| crystal | system | functional | remark | binding energy (positive if bound) relative to 2 separate atoms of interstitial H 6.8 Å into the 4H-SiC (Fermi level at the CBM of 4H-SiC) [eV] |
|---|---|---|---|---|
| Si vacancy with added 2 H near the interface of SiO2 on 4H-SiC(11-20) | Δz = 2.3 Å into 4H-SiC from interface 1 | hybrid DFT (HSE06) | one site in one model; not checked against measurements | 6.11 |